Formula; Space group; System; Functional; Remark; Result
Ti5Al; No. 65; -; LDA (VWN); -; electronic density of states near the Fermi level (within about 0.4 eV) 1.325 states/eV per atom
Nb2Mo2VCr3C4; No. 107; -; DFT-PBEsol; -; "electronic density of states near the Fermi level (within about 0.4 eV) 0.631 states/eV per atom; G_VRH 165.1 GPa; Hill-averaged Young's modulus 414.9 GPa; frequency of the highest optical mode at Γ in the computed cell 709.3 cm⁻¹; excess enthalpy over a mechanical mixture of P4mm NbMoCr2C2 and P4mm NbMoV2C2 -14.48 meV atom⁻¹; Poisson's ratio (Hill) 0.256"
SrCa3Zn6Ga2; No. 160; -; DFT-HSE06; -; electronic density of states near the Fermi level (within about 0.4 eV) 0.412 states/eV per atom
Ti5VC3N3; No. 156; -; HISS; -; electronic density of states near the Fermi level (within about 0.4 eV) 0.249 states/eV per atom
Mg3La3Cu2AuZn3; No. 44; -; AM05; -; electronic density of states near the Fermi level (within about 0.4 eV) 0.548 states/eV per atom
CaLa2Co2; P2/m; -; vdW-DF-cx; -; electronic density of states near the Fermi level (within about 0.4 eV) 1.370 states/eV per atom
HfMo4Se10; No. 164; -; optB86b-vdW; -; electronic density of states near the Fermi level (within about 0.4 eV) 0.582 states/eV per atom
TiPdGe; Pnma; -; SOGGA; -; electronic density of states near the Fermi level (within about 0.4 eV) 0.457 states/eV per atom
BaCa3Zn4Ge4; No. 12; -; DFT-r2SCAN; -; "electronic density of states near the Fermi level (within about 0.4 eV) 0.196 states/eV per atom; frequency of the highest optical mode at Γ in the computed cell 235.9 cm⁻¹; excess enthalpy over a mechanical mixture of P63/mmc BaZnGe and P63/mmc CaZnGe 18.54 meV atom⁻¹"
CoNi5Al2; No. 139; -; r²SCAN+rVV10; -; "electronic density of states near the Fermi level (within about 0.4 eV) 0.670 states/eV per atom; near-E_F spin polarization -59.38 %; max. atomic spin moment m_s 1.679 Bohr magnetons; excess enthalpy over a mechanical mixture of Pm-3m Ni3Al and Pm-3m Co3Al 18.56 meV atom⁻¹"
Ta5W; C2/m; -; HSE12s; -; electronic density of states near the Fermi level (within about 0.4 eV) 0.933 states/eV per atom
Al4AsS3; No. 139; -; SCAN+rVV10; -; electronic density of states near the Fermi level (within about 0.4 eV) 0.301 states/eV per atom
Sr2IrZn; No. 8; -; AM05; -; electronic density of states near the Fermi level (within about 0.4 eV) 0.584 states/eV per atom
Ga3B4Sb7; No. 160; -; TASK; -; electronic density of states near the Fermi level (within about 0.4 eV) 0.032 states/eV per atom
Ca3W2N6; No. 139; -; MS1; -; electronic density of states near the Fermi level (within about 0.4 eV) 0.080 states/eV per atom
Cu2Au2Ag; No. 15; -; DFT-r2SCAN; -; "electronic density of states near the Fermi level (within about 0.4 eV) 0.260 states/eV per atom; frequency of the highest optical mode at Γ in the computed cell 203.8 cm⁻¹; excess enthalpy over a mechanical mixture of Immm Au4Ag and Immm Cu4Ag -23.02 meV atom⁻¹"
MoPd3; P63/mmc; -; DFT-HSE06; -; "electronic density of states near the Fermi level (within about 0.4 eV) 0.626 states/eV per atom; frequency of the highest optical mode at Γ in the computed cell 242.0 cm⁻¹"
A15 Mo3Sn; No. 223; -; DFT-HSE06; -; electronic density of states near the Fermi level (within about 0.4 eV) 0.424 states/eV per atom
NbSO; Pm; -; DFT (LDA); -; electronic density of states near the Fermi level (within about 0.4 eV) 0.455 states/eV per atom
Ta2RhAu; No. 123; -; BLYP; -; "electronic density of states near the Fermi level (within about 0.4 eV) 0.735 states/eV per atom; excess enthalpy over a mechanical mixture of P4/mmm TaRh and P4/mmm TaAu -1.460 meV atom⁻¹"
Pd9Mg2Cd; No. 164; -; HISS; -; electronic density of states near the Fermi level (within about 0.4 eV) 0.572 states/eV per atom
Pt4S3Se5; No. 156; +1% biaxial strain in the (0001) plane; rVV10; -; "electronic density of states near the Fermi level (within about 0.4 eV) 0.272 states/eV per atom; E(ε) − E(0) 2.197 meV atom⁻¹; mean in-plane stress σ_∥ (positive = tensile) 1.638 GPa"
Ba3Pd3Zn3GaSi2; Cm; -; DFT-r2SCAN; -; electronic density of states near the Fermi level (within about 0.4 eV) 0.535 states/eV per atom
MnZnCo2Se4; No. 111; -; DFT-PBEsol; doubtful; "electronic density of states near the Fermi level (within about 0.4 eV) 0.681 states/eV per atom; near-E_F spin polarization -52.16 %; G_VRH 20.20 GPa; Hill-averaged Young's modulus 52.31 GPa; frequency of the highest optical mode at Γ in the computed cell 301.4 cm⁻¹; max. atomic spin moment m_s 2.197 Bohr magnetons"